Simulation summary

## Pt₃Mo(100) surface (I4/mmm), 3.9 Å film
mBEEF results
workfunction: 5.7 eV

## Y2AuCuSi2 (P-6m2), neutral Si vacancy (next to 3 Au), 24-atom cell, from the pure elements
PBEsol results
defect formation enthalpy ΔH_f: 2.0 eV

## TiPd8 (I4/mmm), neutral N interstitial, 27-atom cell, Pd-rich
PBEsol results
defect formation enthalpy ΔH_f: 0.7 eV

## PdIrLaAs₂ (P4/nmm), Pb incorporated on the As sublattice (PbAs) (5-fold site), 1 in 16
r2SCAN results
substitution energy E_sub: 1.2 eV